Within r2SCAN, an O vacancy with added H near the interface of amorphous Al2O3 on amorphous InGaZn4O7 (0.4 Å into the amorphous Al2O3 from interface 2) (remark: one site in one model; one charge is only metastable; the passivant doesn't stay bonded at the defect; a nearby site is lower; a lower state of another sort isn't counted; includes a wider rearrangement of the stack; an unsure charge correction; the same calculation in HSE06 missed its lab check) is found to have a (+3/+1) charge transition level above the a-InGaZn4O7 VBM of 1.89 eV. Within HISS, interstitial H near the interface of amorphous HfO2 on amorphous InGaZn4O7 (6.4 Å into the amorphous InGaZn4O7 from interface 2, bonded to 1 O at charge +1, bonded to 1 Ga at charge -1) (remark: one site in one model; one charge is only metastable; the glass itself may hold the carrier; the same calculation in HSE06 missed its lab check) is found to have a (+1/-1) charge transition level above the a-InGaZn4O7 VBM of 4.13 eV.